Computed values

crystal  space group  functional  theoretical least direct gap [eV]
rhombohedral Li$_{4}$MgP$_{2}$  R3m, rhombohedral  DFT-r2SCAN  2.38